DFT results

Calculations on LaPtZnGa (space group R3m) with PBEsol yield an enthalpy of formation of -0.69 eV/atom. With PBE, we obtain for MnFeCoNi (space group P2/m) (-2.25% biaxial strain in the (001) plane) a calculated electronic band gap of 0.00 eV.